Computed values

| Formula | Symmetry | Case | Functional | Remark | Result |
|---|---|---|---|---|---|
| transition state of the gas-phase ligand metathesis of In(CH3)3 with GeH4 yielding InH(CH3)2 and GeH3CH3 | - | reaction path with 2S+1 = 1 | ωB97X-D3(BJ) | - | In-C distance (breaking bond) 2.37 Å; In-C Mayer bond order (breaking bond) 0.49; Ge-H distance (breaking bond) 1.82 Å; Ge-H Mayer bond order (breaking bond) 0.41; In-H distance (forming bond) 1.84 Å; In-H Mayer bond order (forming bond) 0.47 |
| zinc-blende BN | - | (H_i–V_B) defect complex, charge +1, spin 3/2, about C3v symmetry, nucleus: B with 4 N at 1.53 to 1.57 Å, 1.53 Å from the atom with the most spin, mean of 6 alike | DD-PBE0 on HSE06 geometries | a state with opposed spins is lower; not HSE06's ground state | isotropic ¹¹B hyperfine coupling a -6.93 MHz; axial ¹¹B hyperfine coupling b (A∥ = a + 2b) 1.04 MHz; quadrupole coupling eQVzz/h of ¹¹B 0.29 MHz; net spin on the atom (in its Voronoi cell) -0.006 electrons |
| an isolated pair of neutral Lu and Ta atoms | - | lowest electronic state found, classical scattering by the repulsive part of the potential, by centre-of-mass energy | scalar-relativistic r2SCAN | not checked against measurements | momentum-transfer cross section (at 100 eV) 5.00 Å²; momentum-transfer cross section (at 300 eV) 3.37 Å²; momentum-transfer cross section (at 1000 eV) 2.06 Å²; momentum-transfer cross section (at 3000 eV) 1.23 Å² |
| pristine MgO(100) | - | one impact of a neutral 50 eV Ar atom, θin = 0°, aimed 0.1 Å from the topmost atom, here O, along a line 0.09 Å from O in the top level and 0.10 Å from Mg 2.1 Å below the top level, surface at 0 K | RPBE molecular dynamics | not checked against measurements; one trajectory, not a mean | greatest depth of the Ar (below the host's highest atom, negative above it) 0.53 Å; greatest recoil energy of any of the slab's atoms 20.80 eV |
| Mo((CH3)3CN)2Cl2(ads) → Mo(CH3C(CH2)(CH3)N)((CH3)3CN)Cl2(ads) + H(ads) on the Mo(110) surface precovered with 14.3 Al atoms per nm² | - | 1.75 nm² surface supercell | RPBE//rev-vdW-DF2 | the clean surface was searched harder than the layer | energy of the transition state less that on the clean surface, both relative to the gas 2.52 eV |
| P substituting for Ti at the (101) twin boundary in C54 TiSi2 | - | one solute atom per 0.80 nm², with a the shortest axis and c the longest | PBEsol | not checked against measurements | Rice-Wang change in the work of separation per solute atom (negative if embrittling) (solute at its most stable site on either fracture surface) -2.68 eV |
| an O vacancy near the interface of amorphous Hf0.5Zr0.5O2 on amorphous SiO2 | - | 0.8 Å into the amorphous SiO2 from interface 1, total charge +1, reaction: H in the O vacancy → the vacancy + H on a nearby anion | r2SCAN | one path at one site in one model; not checked against measurements | forward barrier 1.13 eV; reverse barrier 1.73 eV; reaction energy (final less initial state) -0.60 eV |
| fluorinated monoclinic HfO2(-111), with 18.3 F per nm² | - | surface Hf atom (bonded to 3 O and 4 F, and to F of the adsorbate; 2.1 Å below the adsorbate-free surface's top heavy atom) beside intact adsorbed BF3, coverage 0.76 per nm² | HSE06 ΔSCF on r2SCAN+rVV10 geometries | its lab check passed, but had no case like this; the surface is metastable, as it has a lower form; a bond of the surface opens; less sure for a transition metal in a compound | core-level Hf 4f7/2 binding-energy shift (relative to the substrate's own line) 1.15 eV |
| cubic Y2O3 | Ia-3 | Bi on Y's site, charge 0, on the Y site with 6 O at 2.28 Å, atom: Y with 6 O at 2.28 to 2.29 Å, 5.3 Å from the defect | r2SCAN | - | Bader charge of Y (ground state) 2.21 e; change in the Bader charge of Y (from the perfect crystal) 0.00 e |
| fluorinated monoclinic ZrO2(-111) surface at a F coverage of 18.0 nm⁻² | - | ligand transfer F* + NbCl5 → Cl* + NbFCl4, which hands Cl to a top Zr atom (originally bonded to 5 F and 3 O), surface unit cell of 1.33 nm² | r2SCAN+rVV10 | this method missed its lab check on barriers; a higher saddle may lie on the way; the starting site has a lower form; the surface is metastable, as it has a lower form | activation barrier (from the adsorbed state) 0.51 eV; transition-state energy (relative to the separated reactants) -0.30 eV; reverse barrier (from the adsorbed products) 0.02 eV |
| H-precovered InN(0001), reaction site excepted | - | reaction H2O(g) + CH3* → OH* + CH4(g) (exchange with a surface group; the molecule's H atom bonds to the surface group's C atom, and the rest of the molecule stays on the surface) at a surface In atom, H coverage of 3/4 monolayer, adjacent In-H group, surface supercell of 1.30 nm² | HSE06-D3(BJ)//r2SCAN+rVV10 | not checked against measurements | adsorption energy before reaction (negative if bound) -1.07 eV; reaction energy (from the separated reactants to the separated products) -0.76 eV; reaction energy (from the separated reactants to the adsorbed products, before desorption) -0.81 eV; desorption energy of the gaseous product 0.05 eV |
| rutile TiO2(110), clean surface | - | reaction MeOH → OMe* + H* (dissociative adsorption), surface cell area 1.15 nm² | rev-vdW-DF2//r2SCAN+rVV10 | r2SCAN+rVV10 missed its lab check on barriers; sensitive to the slab's thickness | activation barrier (from the adsorbed state) 0.17 eV; transition-state energy (relative to the separated reactants) -1.04 eV; reverse barrier 0.31 eV |
| the gas-phase ligand exchange TaH(CH3O)4 + AlH3 → TaH2(CH3O)3 + AlH2(CH3O) | - | - | ωB97X-D3(BJ) | - | Ta-O distance (reacting bond in the first reactant) 1.91 Å; Ta-O Mayer bond order (reacting bond in the first reactant) 1.06; Hirshfeld charge on the Ta in the first reactant 0.78 e; Al-H distance (reacting bond in the second reactant) 1.59 Å; Al-H Mayer bond order (reacting bond in the second reactant) 0.95; Hirshfeld charge on the Al in the second reactant 0.49 e |
| cubic GaSb | - | Pd_Ga | r2SCAN+rVV10 with HSE06 band edges | an unsure finite-size correction; spin-orbit coupling matters here, and is left out; less sure for a partly filled d or f shell | transition level above valence band (0/-2) 0.37 eV; transition level below conduction band (0/-2) 0.51 eV |
| Mn at the coincidence interface of Ir(111) with two sheets of graphene | - | one solute atom in 0.83 nm², cells matched 13:16 at the surfaces, in-plane twist 13.9°, graphene strains -0.5% and -0.5% | RPBE+D4 | the same calculation in r2SCAN missed its lab check; an idealized interface, with no sites tried inside the graphene; its dispersion energy is unsure; its electronic state is unsure | Rice-Wang change in the work of separation per solute atom (negative if embrittling) (solute on the graphene fracture surface) 4.24 eV |
| Cu | Fm-3m, no. 225 | free-standing (110) nanofilm (thickness 1.14 nm), thickness: 9 atomic layers, top-side adsorbate: ordered N at 5.5 atoms/nm², temperature: 300 K, transport direction: [1-10] | RPBE on rescaled r2SCAN geometries | not checked against measurements | ballistic conductance per width (Fermi level shifted by -0.2 eV) 7.58 G₀/nm; ballistic conductance per width (Fermi level shifted by -0.1 eV) 9.02 G₀/nm; ballistic conductance per width (Fermi level shifted by +0.1 eV) 7.98 G₀/nm; ballistic conductance per width (Fermi level shifted by +0.2 eV) 7.38 G₀/nm |
| the gas-phase silylation ReCl5 + Si2H6 → Re(SiH3)Cl4 + SiH3Cl | - | - | transition-state theory with Eckart tunneling on PBE0-D3(BJ)//ωB97X-D3(BJ) (ωB97X-V for some structures) | not checked against measurements; a lower saddle may exist; part of the path wasn't followed, so the barrier may be higher; strong spin-orbit coupling is left out | log10 of the rate constant in cm³ molecule⁻¹ s⁻¹ (100 °C, high-pressure limit) -24.7; log10 of the rate constant in cm³ molecule⁻¹ s⁻¹ (200 °C, high-pressure limit) -22.6; log10 of the rate constant in cm³ molecule⁻¹ s⁻¹ (300 °C, high-pressure limit) -21.2; log10 of the rate constant in cm³ molecule⁻¹ s⁻¹ (400 °C, high-pressure limit) -20.2 |
| 2H-WS2 | P63/mmc, no. 194 | C_W, best-case growth conditions for incorporation, μ_C = 0 eV and μ_W = -2.74 eV with the elemental standard states as zero | r2SCAN+rVV10 with HSE06 band edges | an unsure finite-size correction; not checked against measurements | formation energy with Fermi level at valence band top (charge -3) 8.82 eV |
| amorphous indium gallium zinc oxide with an atomic ratio of In:Ga:Zn = 2:1:1 | - | metal with a share of the trapped electrons at an O vacancy (charge 0) | LAK ΔSCF on r2SCAN geometries | not checked against measurements; a learned potential made the glass; some sites may ionize in a larger cell; some sites include a lasting rearrangement of the glass | core-level In 3d binding-energy shift (relative to its element's mean in the defect-free film, mean over 35 sites where that is In) -0.30 eV; core-level In 3d binding-energy shift (relative to its element's mean in the defect-free film, lowest of 35 sites where that is In) -0.93 eV; core-level In 3d binding-energy shift (relative to its element's mean in the defect-free film, highest of 35 sites where that is In) 0.16 eV; scatter (1σ) of the core-level In 3d binding-energy shift (over 35 sites where that is In) 0.27 eV; core-level In 3d binding-energy shift (relative to its element's mean in the defect-free film, mean over the 20 sites where it's bonded to 4 O) -0.24 eV |
| amorphous indium gallium zinc oxide with an atomic ratio of In:Ga:Zn = 1:3:2 | - | O atom (bonded to 2 In and 1 Ga; 3.19 Å from the defect) at an O vacancy (charge +2; the missing O was bonded to 2 In, 1 Ga and 1 Zn; nearest metals Zn at 2.2 Å, In at 2.3 Å, In at 2.3 Å, Ga at 2.9 Å and Ga at 3.2 Å) | HSE06 on r2SCAN geometries | such values missed their lab check; a learned potential made the glass | quadrupole coupling C_Q of ¹⁷O 4.52 MHz |
| reaction CoCp(CO)2* → Co(CO)2* + (Cp)* on Co/Si-terminated CoSi(100) precovered with 5.1 I per nm² | - | 1.56 nm² surface supercell | rev-vdW-DF2 | DFT didn't follow the whole path | Co-C distance in the transition state (breaking bond) 2.62 Å; magnitude of the transition state's imaginary frequency (rigid slab) 45 cm-1; net Bader charge on the adsorbate in the transition state -0.79 e; zero-point correction to the forward barrier -0.09 eV |
| hydroxylated α-cristobalite SiO2(101) with 4.9 single silanols per nm² | - | reaction O-H* + MnCp2 → O-Mn(C5H5)* + CpH (first ligand exchange), surface cell area 1.63 nm² | r2SCAN+rVV10 | this method missed its lab check on barriers; a spin crossing wasn't calculated | activation barrier (from the adsorbed state) 0.65 eV; transition-state energy (relative to the separated reactants) -0.45 eV; reverse barrier (from the adsorbed products) 0.59 eV; overall barrier (largest rise from any state to a later one, desorption included) 0.74 eV |
| reaction SiH3Cl* → SiH3* + Cl* on Si-terminated MnP-type RhSi(011) (axes b < a < c) precovered with 4.4 CH2CHCH2 per nm² | - | 1.58 nm² surface supercell | r2SCAN+rVV10//rev-vdW-DF2 | the same calculation in rev-vdW-DF2 missed its lab check on clean surfaces' barriers; the layer rearranges into a higher form than its reference, and a lower one may exist; the path may rise further; only an estimate, as no saddle converged | reverse activation barrier from the separately adsorbed products 1.84 eV; energy of the transition state relative to the gas-phase reactant 0.95 eV |
| clean rhenium (0001) surface | - | reaction TiCl4 → TiCl3* + Cl* (dissociative adsorption), surface cell area 1.05 nm² | RPBE//r2SCAN+rVV10 | r2SCAN+rVV10 missed its lab check on barriers; a higher saddle may lie on the way; other bonds change too; the saddle covers only a later part of the step; the saddle covers only part of the step | reverse barrier 0.23 eV |